Cu4CdCaO6 (space group Pmm2, No. 25), +1% (001) biaxial strain by PBEsol → density of states within about 0.4 eV of the Fermi energy 0.294 states/eV per atom, E_strained − E_unstrained 1.132 meV atom⁻¹, mean biaxial stress (tension positive) 1.614 GPa
Hf3GeN2 (space group P6_3/mmc, No. 194) by HSE06 → density of states within about 0.4 eV of the Fermi energy 0.235 states/eV per atom
TiW2Mo4Al (space group R-3m), R-3m order with 50% unlike pairs by optB88-vdW → density of states within about 0.4 eV of the Fermi energy 0.901 states/eV per atom
Ni2PtMnW2 (space group P4mm, No. 99) by r²SCAN → density of states within about 0.4 eV of the Fermi energy 0.765 states/eV per atom, maximum local spin moment 3.415 μB
Al7Ni2Nb2Ta (space group Cm, No. 8), external pressure of 16 GPa by LDA+SOC → density of states within about 0.4 eV of the Fermi energy 0.556 states/eV per atom
Ga2Ir4Sr4SiGe (space group I4mm, No. 107) by HSE06 → density of states within about 0.4 eV of the Fermi energy 0.390 states/eV per atom
C14 TiCr2 (space group P63/mmc), -2.25% biaxial strain in the (10-10) plane by PBEsol → density of states within about 0.4 eV of the Fermi energy 0.736 states/eV per atom, E_strained − E_unstrained 14.90 meV atom⁻¹, mean biaxial stress (tension positive) -8.476 GPa
AlMnNb (space group P6_3/mmc, No. 194), spin-paired calculation by r²SCAN → density of states within about 0.4 eV of the Fermi energy 1.383 states/eV per atom, E − EFM (FM-initialized reference) 1096 meV per Mn atom
Au5Mo (space group P2/m, No. 10) by LDA → density of states within about 0.4 eV of the Fermi energy 0.955 states/eV per atom, maximum local spin moment 0.584 μB
C20H20F6O4PS12 (space group P-1, No. 2), external pressure of 1.5 GPa by LDA → density of states within about 0.4 eV of the Fermi energy 0.062 states/eV per atom
MnCoNi2 (space group Pmmm), -0.75% biaxial strain in the (001) plane by r2SCAN+rVV10 → density of states within about 0.4 eV of the Fermi energy 0.878 states/eV per atom, maximum local spin moment 3.463 μB
Al3RuNi (space group I4mm, No. 107) by vdW-DF → density of states within about 0.4 eV of the Fermi energy 0.287 states/eV per atom
C10H8Cl2AuI2N2 (space group P-1, No. 2) by PBEsol (remark: doubtful: a missing or small moment may come from starting with too little spin, or none) → density of states within about 0.4 eV of the Fermi energy 0.110 states/eV per atom
Ta8SeS3 (space group I4mm) by r2SCAN+D3(BJ) → density of states within about 0.4 eV of the Fermi energy 0.490 states/eV per atom
Cr9W4 (space group R-3m, No. 166), -1.6% (0001) biaxial strain by SG4 → density of states within about 0.4 eV of the Fermi energy 1.099 states/eV per atom
Sc9Al3N2 (space group P-3m1), +3% biaxial strain in the (0001) plane by HSE06 → density of states within about 0.4 eV of the Fermi energy 0.674 states/eV per atom